Computed values

4H-SiC, substitutional Al on the C site, 4H, Al on the C(h) site, relaxed off-center into an interstitial–vacancy-like configuration, q = +4, 1 unpaired electron / DFT-r2SCAN (remark: rough, as its electronic state depends on the k-points) / aluminum–silicon separation for the 4th closest Si in the combined coordination environment of Al and its unrelaxed site: 2.50 Å / Al–Si stretching force constant for the 4th nearest Si among the neighbors of Al and of its initial site: 6.3 eV/Å² / aluminum–silicon separation for the 5th closest Si in the combined coordination environment of Al and its unrelaxed site: 3.74 Å / Al–Si stretching force constant for the 5th nearest Si among the neighbors of Al and of its initial site: 0.3 eV/Å²